First-principles data

Mg4SiGe (No. 166) by DFT (PBEsol) -> cell length a 4.486 Å, c-axis lattice parameter 21.95 Å, density 2.578 g/cc, mean nearest-neighbor separation 2.741 Å, minimum nearest-neighbour distance 2.737 Å